First-principles data

1. low quartz (silica), Cd atom occupying a Si lattice site (CdSi), total spin moment of 1 μB in the +1 charge state and 0 μB in the 0 charge state: HISS (remark: it has rearranged away from the named sites; the same atoms are lower as another defect; such values missed their lab check) vertical emission energy if radiative (electron capture at charge +1) 5.21 eV, vertical photoionization energy (electron release from charge 0) 8.45 eV, vertical emission energy if radiative (hole capture at charge 0) 0.53 eV, vertical photoionization energy (hole release from charge +1) 3.76 eV
2. Ru_4 on tetragonal W2N (β-Mo2N type), clean (001) surface, minimum-energy configuration found, non-reacted with the surface: RPBE (remark: the same calculation in r2SCAN+rVV10 missed its lab check; rests on an intact structure that is metastable against reacting with the surface; the surface is metastable, as it has a lower form) binding energy per atom against isolated adatoms (positive if bound) 0.03 eV, energy to detach one atom as an isolated adatom 0.49 eV, energy per atom relative to the bulk metal 0.83 eV, binding energy per atom against free atoms (positive if bound) 5.15 eV, energy to split into adsorbed clusters of 2 and 2 atoms 1.37 eV
3. single Al atom on freestanding pristine monolayer MoSe2 in the 1H phase, where the adatom comes to rest: r2SCAN+rVV10 (remark: the spin state depends on the k-mesh) Hirshfeld moment of Al 0.00 μB, net spin moment 1 μB
4. diamond cubic silicon, defect pair of a substitutional B impurity and a substitutional Te impurity (BSi–TeSi), charge 0, Cs but nearly C3v symmetry, local vibrational mode: the highest of 2: r²SCAN (remark: a nearby empty level may soften the modes too much) isotope shift of the harmonic wavenumber (¹⁰B in place of ¹¹B at the defect's B) 25.3 cm-1
5. stack of α-In2Se3-type In2S3 (fourfold side down), α-In2Se3-type In2S3 (fourfold side up) and α-In2Se3-type In2S3 (fourfold side down) (bottom to top) in AbBcA BaCcB CaAbC stacking, stacking listed bottom to top, anions in uppercase: LDA (remark: not checked against measurements) spacing between the facing atomic planes of layers 1 and 2 (from the bottom) 2.763 Å, spacing between the facing atomic planes of layers 2 and 3 (from the bottom) 2.825 Å
6. amorphous InGaZnO4, O atom (bonded to 2 Ga and 1 Zn; 2.52 Å from the defect) at an O vacancy holding one H (charge -1; as H on metal; the missing O was bonded to 2 Ga and 2 Zn; nearest metals Zn at 2.0 Å, Ga at 2.0 Å, Zn at 2.0 Å, Ga at 2.4 Å and Zn at 3.3 Å): r²SCAN (remark: not checked against measurements; a learned potential made the glass; metals trap two of the electrons, and in HSE06 such forms are almost never as stable as charge +1; without the cell's charged background, about 0.2 eV higher per unit of positive charge; with the core hole its sign may differ) initial-state O 1s binding-energy shift (relative to its element's mean in the defect-free film) 0.12 eV, initial-state O 1s binding-energy shift (relative to the same atom without the defect) -0.13 eV
7. C_i near the SiO2/4H-SiC interface on the polar c-plane faces, interface 1 of 4H-SiC(0001) (Si face) with SiO2, 6.8 Å into the 4H-SiC, 1 C + 2 Si neighbours bonded for q = +2, 1 C + 3 Si for q = -2: r²SCAN (remark: one site in one model; the same calculation in HSE06 missed its lab check) effective correlation energy U (charge 0) 0.75 eV, effective correlation energy U (charge -1) 0.37 eV
8. zinc blende gallium arsenide, vacant As site (VAs), charge 0, spin 1/2, about Cs symmetry, nucleus: Ga with 3 As at 2.48 to 2.49 Å, with the most spin: HSE (remark: this charge is never the stable one; the isotropic part lacks core polarization) isotropic ⁶⁹Ga hyperfine coupling a 2095 MHz, axial ⁶⁹Ga hyperfine coupling b (A∥ = a + 2b) 69.6 MHz
9. gaseous AlH2(SiMe3)⁺, doublet, cation of: dihydrido(trimethylsilyl)aluminium: ωB97X-D3(BJ) Hirshfeld charge on the Al atom 0.56 e, Hirshfeld charge on each lone H on the central Al -0.10 e, Hirshfeld charge on the trimethylsilyl ligand 0.65 e, Hirshfeld spin population on the Al atom 0.28, Hirshfeld spin population on each lone H on the central Al 0.03, Hirshfeld spin population on the trimethylsilyl ligand 0.65
10. gas-phase reaction [Al(SMe)3]2 → 2 Al(SMe)3: ωB97M(2)//PBE0-D3(BJ) (remark: not checked against measurements) dissociation enthalpy at 298 K 169.6 kJ/mol
11. amorphous multicomponent oxide with In, Ga and Zn cations in a mole ratio of 5:1:3, In atom (with a share of the trapped electrons; neighbours O at 2.15, 2.15, 2.22 and 2.28 Å; nearest metal Ga at 2.67 Å; 2.69 Å from the defect) at interstitial H (charge -1; as a hydroxyl; nearest metals Ga at 2.4 Å, In at 2.4 Å, In at 2.7 Å, Ga at 2.9 Å and In at 2.9 Å): r2SCAN ΔSCF (remark: not checked against measurements; a learned potential made the glass; the structure isn't a minimum in HSE06; metals trap two of the electrons, and in HSE06 such forms are almost never as stable as charge +1; includes a lasting rearrangement of the glass; without the cell's charged background, about 0.2 eV higher per unit of positive charge) core-level In 3d binding-energy shift (relative to its element's mean in the defect-free film) 0.08 eV
12. 3C-gallium phosphide, defect pair of a vacant Ga site and a vacant P site (VGa–VP), charge -1, spin 1/2, about Cs symmetry, nucleus: Ga with 3 P at 2.31 to 2.32 Å, 4.21 Å from the atom with the most spin: r2SCAN on HSE06 geometries (remark: this charge is never the stable one; the isotropic part lacks core polarization; in a test radical the isotropic part was over 25% off the all-electron value) isotropic ⁶⁹Ga hyperfine coupling a 61.0 MHz, axial ⁶⁹Ga hyperfine coupling b (A∥ = a + 2b) 26.6 MHz
13. amorphous multicomponent oxide with In, Ga and Zn cations in a mole ratio of 5:1:6, O atom (neighbours Zn at 1.98 Å (which has 4 O), In at 2.07 Å (4 O), Zn at 2.09 Å (4 O), Zn at 2.13 Å (4 O); 2.54 Å from the defect) at an O vacancy (charge +2; the missing O was bonded to 2 In and 2 Zn; nearest metals In at 2.5 Å, Zn at 2.6 Å, Zn at 2.6 Å, Zn at 2.6 Å and In at 2.7 Å), convolved with a 1 eV broadening function, energies calibrated on the observed peak of ZnO: r2SCAN with a full core hole (remark: not checked against measurements; a learned potential made the glass) peak cross-section of the O K-edge absorption (1st of 5 peaks) 0.99 Mb, peak cross-section of the O K-edge absorption (2nd of 5 peaks) 0.90 Mb, peak cross-section of the O K-edge absorption (3rd of 5 peaks) 0.67 Mb, peak cross-section of the O K-edge absorption (4th of 5 peaks) 0.53 Mb, peak cross-section of the O K-edge absorption (5th of 5 peaks) 0.56 Mb
14. reaction Ru(Cp)* → Ru(cyclo[CCHCHCHCH])* + H* on Ru(0001) precovered with 3.9 O per nm², 1.02 nm² surface supercell: RPBE//rev-vdW-DF2 (remark: this method puts whole depositions too far uphill) reaction energy (each species adsorbed separately) 1.35 eV
15. fluorinated β-Ga2O3(010) with 11.6×10¹⁴ F/cm², ligand transfer F* + AlCl(CH3)2 → CH3* + AlFCl(CH3), which hands CH3 to a top Ga atom (originally bonded to 3 F and 2 O; already with 1 CH3 in place of as many F), surface unit cell of 1.37 nm²: r2SCAN+rVV10 (remark: the ligand ends on another atom; the surface is metastable, as it has a lower form) C-Ga distance in the product between the atoms that were meant to bond 3.70 Å
16. half-monolayer (2×1) phase of O in triply coordinated sites on Mo(110), F atom (bonded to Mo; F-Mo 1.86 Å) of intact adsorbed MoF6, adsorbed at a surface density of 0.89 × 10¹⁴ per cm²: PBEsol ΔSCF on r2SCAN+rVV10 geometries (remark: its lab check passed, but had no case like this; partly dissociated, with a bond stretched by over 18%; at best metastable, as a reacted form is lower; a bond of the surface opens) core-level F 1s binding energy (from the Fermi level, calibrated to one measured line) 683.72 eV